formula; symmetry; system; theory; lowest zone-center optical phonon frequency (negative if imaginary) [cm⁻¹]; one-third of the trace of the high-frequency dielectric tensor; long-wavelength refractive index n_∞ averaged over polarisation directions
V2MoO8; Cmm2; uniaxial ε_[100] = +2%, ε_⊥ = 0; DFT (r2SCAN); -213.0; 5.694; 2.386